Computed values

[r2SCAN ΔSCF on r2SCAN+rVV10 geometries] Ir(111) (clean surface), surface Ir atom (bonded to 9 Ir, and to O of the adsorbate; 0.1 Å above the adsorbate-free surface's top heavy atom; one of 2 alike) beside intact adsorbed O2, areal coverage of 0.98 per square nanometer: Ir 4f7/2 core-level binding energy (CLBE, Fermi-level reference, aligned to one measured peak) = 60.84 eV, ΔBE(Ir 4f7/2) vs. the substrate peak = 0.03 eV, initial-state part of BE(Ir 4f7/2) − BE(substrate Ir 4f7/2) = -0.03 eV, final-state term of ΔE_B(Ir 4f7/2) relative to the substrate peak = 0.06 eV